With DFT-HSE06, we obtain for Cu on Ge's site in diamond-cubic Ge (space group Fd-3m) (at the measured lattice, charge -1, spin 1, about C3v symmetry, nucleus: Ge with 4 Ge at 2.45 Å, 6.2 Å from the atom with the most spin, mean of 3 alike) (remark: the ground state is unsure; probably depends on the cell's size; sensitive to the k-mesh; the isotropic part lacks core polarization) a ⁷³Ge hyperfine principal value A$_{1}$ (ordered by increasing magnitude) of -1.10 MHz, a principal HFCC A(⁷³Ge), intermediate in magnitude of -1.16 MHz and a largest-magnitude principal value of the ⁷³Ge hyperfine tensor of -3.02 MHz. With DFT-r2SCAN, we obtain for a freestanding (0001) thin film (t = 1.3 nm) of tantalum nitride TaN (space group P$\bar{6}$m2, No. 187) (conduction along [11$\bar{2}$0] at 300 K, ordered array of 6.7 fluorine adatoms per nm² on the upper face of 9 atomic layers ending in tantalum on both sides) (remark: not checked against measurements; a slightly lower magnetic state may exist; for the clean film: magnetic here, unlike the bulk, perhaps spuriously; for the clean film: functionals differ widely on its moments; for the clean film: not relaxed again in its lowest spin state; for the clean film: another spin state competes) a G$_{bal}$/G$_{bal}$,clean along the same crystal direction of 0.805. Calculations on W on a Si site at the Si-terminated CoSi$_{2}$(111)/bilayer graphene coincidence interface (one solute per 1.10 nm² of interface, 3:7 surface-cell match, rotation angle 10.9°, graphene under 0.1% and 0.1% in-plane strain) with r²SCAN+rVV10 (remark: not checked against measurements; an idealized interface, with no sites tried inside the graphene) yield an E$_{seg}$,min (from a substitutional site in bulk CoSi$_{2}$, negative if bound) of -0.26 eV. Calculations on an In–Be defect pair (In$_{\mathrm{Ga}}$–Be$_{\mathrm{i}}$) in wurtzite GaN (charge +2, Cs symmetry, local vibrational mode: the 2nd highest of 5) with HSE06 at r²SCAN's lattice yield a harmonic vibrational frequency of 842 cm-1.